Computed values

With rev-vdW-DF2, we obtain for Si-terminated NbSi₂(101̄2) with subsurface interstitial N (5 N adatoms per cell (4.9 nm⁻²), the most weakly bound one moved to its preferred subsurface site no deeper than 2.15 Å while the rest remain adsorbed) (remark: this method missed its lab check on pure metals) a ΔE vs. N(ads) of 0.52 eV.